First-principles data

Compound, Symmetry, Case, Method, Remark, Result
amorphous In-Ga-Zn oxide (In:Ga:Zn = 4:2:3), -, "O atom (bonded to 2 In and 2 Zn; 3.19 Å from the defect) at an O vacancy (charge +2; the missing O was bonded to 2 In and 1 Ga; nearest metals In at 2.3 Å, In at 2.3 Å, Ga at 2.4 Å, Zn at 2.6 Å and Zn at 3.4 Å)", LAK on r²SCAN geometries, such values missed their lab check; a learned potential made the glass, C_Q (e²qQ/h) of ¹⁷O -1.93 MHz
MgCp2 adsorbed on bare MgO(100), -, molecularly adsorbed at 0.71 per nm², r²SCAN+rVV10, -, shortest nonbonded C···Mg distance between adsorbate C and surface Mg 3.05 Å; largest change in d(Mg–C) from the free to the adsorbed molecule 0.013 Å
polar Pca2₁ phase of Hf0.5Zr0.5O2 with 18.8 cat.% Eu and compensating vacancies on 4.69% of O sites, -, "zero external stress, one Hf13Zr13Eu6O61 SQS supercell, one domain, index 1 for the long axis and 3 for the polar axis, pointing along P relative to fluorite", r²SCAN+rVV10, not checked against measurements; the polar phase is strongly distorted; a more distorted form of the stress-free polar phase is lower, e33 -0.52 C/m2; e31 0.61 C/m2; e32 -0.41 C/m2; e15 0.11 C/m2; e24 0.64 C/m2
H_i in a-In-Ga-O (In:Ga = 1:5), -, realization no. 6 of the 180-atom cell, HSE06, a learned potential made the glass; not checked against measurements; the RPA puts such levels lower in energy, "position of the (+1/-1) defect level below the bottom of the conduction band (energetically most favourable site for each charge, hydride centres only at -1) -0.69 eV; energy separation EC − ET for the +1/-1 transition between the lowest-energy sites of the two charge states -0.41 eV"
gas-phase ion-pair formation e⁻ + Ni(CO)2(py) → Ni(CO)2⁻ + pyridine⁺ + e⁻, -, py: pyridine, ωB97M-V//ωB97X-D3(BJ), not checked against measurements; the double hybrid and the other functionals disagree, thermochemical threshold at 0 K 9.66 eV
gaseous OsOCl2, -, name: dichlorooxoosmium, ωB97M-V//ωB97X-D3(BJ), not checked against measurements; spin-contaminated, anion vertical electron detachment energy (VEDE) 2.68 eV
Si2N2O, Cmc2_1, "vacancy–O defect pair (V_{N}–O_{N}), in the q = -2 charge state", r2SCAN, the vacancy's electrons may be shared out unevenly, "O Bader charge (one atom, 0.6 Å from the defect center) -1.61 e; Si Bader charge (one atom, 1.4 Å from the defect center) 2.80 e; Si Bader charge (one atom, 1.9 Å from the defect center) 2.65 e; Si Bader charge (one atom, 2.1 Å from the defect center) 1.99 e; O Bader charge (one atom, 2.6 Å from the defect center) -1.63 e; N Bader charge (one atom, 2.6 Å from the defect center) -2.28 e"
the gas-phase dissociative electron attachment e⁻ + ZnCl(OtBu) → Zn(OtBu)⁻ + Cl, -, -, PBE0-D3(BJ)//ωB97X-D3(BJ), not checked against measurements, thermochemical threshold at 0 K 2.82 eV
4H-SiC, -, "Re atom occupying a Si lattice site, quasi-cubic Si site, spin moment 1 μB in charge state +2 and 2 μB in charge state +1", HSE06, such energies were too low in their lab check, classical (Franck-Condon) emission energy for radiative electron capture at charge +2 2.60 eV; vertical hole photoionization energy of the defect in charge state +2 0.54 eV
shorted metal-ferroelectric-metal structure of Pca2_1 Hf0.5Zr0.5O2(001) with Ta-terminated TaN(111) as top and bottom electrodes, -, "8 cation planes thick, ordered alloy, rock-salt TaN strained to fit the film, abrupt single-domain model, polarization counted from cubic fluorite, polarized from bottom to top, with one O vacancy in the outermost layer at the bottom interface, one per 79 Å², neutral cell", PBEsol with a finer k-mesh on r²SCAN+rVV10 geometries, not checked against measurements; an electrode reconstructed; includes a change in the film far from the defect; includes the electrode's rearranging, "VFE (uncorrected, relative to O2 at 0 K) 4.71 eV"
amorphous-phase InGaZnO4, -, "O atom (bonded to 3 In and 2 Ga; 3.95 Å from the defect) at interstitial H (charge -1; as a hydroxyl; nearest metals Zn at 2.4 Å, Zn at 2.5 Å, In at 2.6 Å, Zn at 3.0 Å and Ga at 3.4 Å)", r2SCAN, "such values missed their lab check; a learned potential made the glass; metals trap two of the electrons, and in HSE06 such forms are almost never as stable as charge +1; the sign means little, as η is near 1", C_Q (e²qQ/h) of ¹⁷O 2.75 MHz; asymmetry ηQ of the quadrupole coupling tensor 0.93
an O vacancy near the interface of amorphous Al2O3 on amorphous SiO2, -, "5.2 Å into the amorphous Al2O3 from interface 1, total charge +1, reaction: H in the O vacancy → the vacancy + H on a nearby anion", HSE06 + transition-state theory with a kT/h prefactor, one path at one site in one model; not checked against measurements, log₁₀ of the forward reaction rate (s⁻¹) including zero-point energy at 125 °C -28.2; log₁₀ of the forward reaction rate (s⁻¹) including zero-point energy at 400 °C -11.2
α-cristobalite SiO2(101) surface with 4.9 single silanol groups per nm², -, "band of the C-H stretch of CH2 bonded to C and N (the lower in wavenumber of 2 such; one mode per cell) at the reacting site after the step O-H* + Hf(NEtMe)4 → O-Hf(NEtMe)3* + HNEtMe, cell area 1.6 nm²", rev-vdW-DF2, such values missed their lab check in r2SCAN+rVV10; the product may have lower forms, harmonic frequency 2835 cm⁻¹
Cl_i in an a-HfO2 stack between TiN(001) electrodes with 5.2 O/nm² in excess, -, "N = 8.6×10¹³ cm⁻², 2.3 Å from the electrode's outermost plane at interface 1", LAK, one site in one model; the defect moves or rebonds away from this site; includes a wider rearrangement of the stack; only its sign was checked against measurements, change in the barrier to electrons at the gate electrode (positive when the effective work function goes up) -0.18 eV
palladium thallium selenide (Pd5TlSe), P4/mmm, at the r2SCAN equilibrium geometry, PBEsol, -, Fermi velocity averaged over the Fermi surface 4.70 ×10⁵ m/s
indium nitride (InN), P6_3mc, "(10-10) inversion domain boundary with the IDB* structure, 3% compressive strain normal to the plane, including the work done against the constant normal stress", r2SCAN, not checked against measurements, fault energy per unit area 247 mJ/m²
gas-phase reaction Si(nPr)Cl3 + HF → SiFCl3 + C3H8, -, -, transition-state theory on ωB97M(2)//PBE0-D3(BJ), not checked against measurements; the barrier from the reactants' complex may be much higher, log10 of the reaction frequency per molecule (s⁻¹) in 100 Pa of co-reactant at 200 °C -17.3; log10 of the reaction frequency per molecule (s⁻¹) in 100 Pa of co-reactant at 300 °C -13.9; log10 of the reaction frequency per molecule (s⁻¹) in 100 Pa of co-reactant at 400 °C -11.4
Cu2O(100) with 5.6 bridging OH per nm² (a model of copper's native oxide), -, "reaction O-H* + HfCl4 → O-HfCl3* + HCl at a full inhibitor layer of acetylacetone (enol) (bound by Hacac + OH* → C5H7O2* + H2O; 2.8 per nm²), 1.43 nm² cell, gas at 10 Pa", transition-state theory on rev-vdW-DF2//r²SCAN+rVV10, not checked against measurements; with estimated vibrations, "Arrhenius activation energy Ea with the adsorbed state as initial state, T = 250 °C 1.07 eV; log10 of the surface reaction rate constant relative to the adsorbed state, k in s⁻¹, T = 250 °C 1.7; log10 of the backward rate constant (s⁻¹) at 250 °C 11.2; log10 of the reaction probability per surface collision at 250 °C -13.1"
hydroxylated α-Al2O3(0001) slab bearing 15.3 bridging OH per square nanometer of surface, -, "band of the O-H stretch of OH bonded to two Al (the higher in wavenumber of 2 such; 2 modes per cell) at the reacting site before the step O-H* + SiH2Cl2 → O-SiH2Cl* + HCl, cell area 1.4 nm²", rev-vdW-DF2, -, mean bond length ⟨r⟩ of the stretching bonds 0.968 Å
alpha-Ga2O3, -, B atom occupying a Ga lattice site, r²SCAN with HSE06 band edges + a polaron self-interaction correction, such peaks were too low in GaN, emission peak energy for radiative electron capture in charge state +1 2.06 eV
electron-attachment-induced fragmentation of vapor-phase MoBr4 into MoBr3⁻ and neutral Br, -, -, CCSD(T)//ωB97X-D3(BJ), not checked against measurements; a large triples correction, thermochemical threshold at 0 K 0.07 eV
interstitial N2 in amorphous InGaZnO_x (In:Ga:Zn = 3:2:1), -, "charge 0, as an N2 molecule, with N bonded to no metal, and N bonded to In at 2.49 Å", r2SCAN, a learned potential made the glass, nitrogen–nitrogen bond length 1.100 Å; largest harmonic vibrational wavenumber with only the defect atoms free to move 2317 cm⁻¹; mean atoms-in-molecules (AIM) charge of that nitrogen -0.07 e
phosphorus–iron neutral-atom pair in isolation, -, "lowest state identified, negative values mean the iron end is negative", scalar-relativistic r²SCAN, -, dipole moment at a separation of 1.1 Å -1.37 D; dipole moment at a separation of 1.2 Å 0.24 D; dipole moment at a separation of 1.3 Å 0.06 D; dipole moment at a separation of 1.4 Å 0.56 D; dipole moment at a separation of 1.5 Å 0.96 D; dipole moment at a separation of 1.6 Å 1.33 D
pristine NiAl (110) facet, -, "N atom (bonded to 3 C and Al) of intact adsorbed AlH3(NMe3), adsorption density 1.08 nm⁻²", r²SCAN ΔSCF on r²SCAN+rVV10 geometries, "its lab check passed, but had no case like this; the hole is probably overscreened in this small cell", nitrogen 1s electron binding energy below the Fermi level after calibration against a single experimental peak 401.49 eV